With r²SCAN+D3(BJ)-ATM, we obtain for Ca2GeO4 [Fddd] a calculated maximum gap around the Fermi energy of 4.353 eV and a calculated highest occupied to lowest unoccupied eigenvalue gap of 4.353 eV.
Calculations on Sb6S4Se2Te3 [No. 8] with HSE12s (remark: doubtful) yield a hole conductivity effective mass (directional harmonic mean) of 0.472 m₀.
With hybrid DFT (HSE06), we obtain for a (110)-oriented film of ZnAl3 (thickness ≈ 8 Å, indexed as {100} in the underlying cubic cell, Cd substituted for the outermost Al) (remark: doubtful) a near-Fermi-level density of states (DOS, window half-width ≈ 0.2 eV) of 0.292 states/eV per atom.
Calculations on SrMnNiGe2 [No. 119] with DFT (PBEsol) yield a unit cell dimension a of 4.126 Å, a c of 10.48 Å, a volumetric mass density of 6.449 g/cc, a mean NN distance of 2.566 Å and a min. internuclear distance of 2.399 Å.
With r²SCAN+rVV10, we obtain for a substitutional ruthenium impurity at the iridium site (Ru_Ir) (5-fold site) in Ir5Ge7 [No. 107] (1-in-15 replacement) a substitution energy of 0.34 eV.
Calculations on a substitutional iodine impurity at the tellurium site (I_Te) (4-fold site) in Sc4GeTe4 [No. 12] (1-in-24 replacement) with DFT (r2SCAN) yield a near-Fermi-level density of states (DOS, window half-width ≈ 0.4 eV) of 0.156 states/eV per atom.
With DFT (r2SCAN), we obtain for Mg4PtPdGe2 [No. 187] a near-Fermi-level density of states (DOS, window half-width ≈ 0.2 eV) of 0.225 states/eV per atom.
With DFT (r2SCAN), we obtain for a substitutional iridium impurity at the rhodium site (Ir_Rh) in CeRh2Si2 [No. 139] (1-in-10 replacement) a near-Fermi-level density of states (DOS, window half-width ≈ 0.4 eV) of 0.939 states/eV per atom, an electron spin polarization in an energy window around EF of 44.45 %, a net spin magnetisation per cell of 3.407 μ_B and a maximum local spin moment of 0.655 μ_B.